DFT results

Compound & Space group & System & Functional & Computed smallest valence-to-conduction band gap at the same k-point [eV] \\
\hline
(0 1 0)-oriented SnSiO$_{4}$ surface & #65 & 16.1 Å film & TPSS & 1.720 \\